DFT results

TiTeSe (P3m1) | r2SCAN+D4 | barrier height for layer gliding 0.78 meV Å⁻² | energy barrier for interlayer sliding at the more resistant gap if two exist 1.10 meV Å⁻²